Simulation summary

When ZrIr₂Ga (P4/mmm) is calculated with HSE (remark: doubtful), the average band velocity magnitude at E_F is 7.459 10⁵ m/s.